Calculations on an atomically thin sheet of B3PN2 with HSE06@PBE yield a valence band maximum below the vacuum level of 5.06 eV.